When thiophene adsorbed on bare CoSi2(111), ending in a Si-Co-Si trilayer (molecular adsorbate, areal density 0.91 nm⁻²) is calculated with rev-vdW-DF2, the shortest bond from adsorbate S to surface Co is 2.25 Å.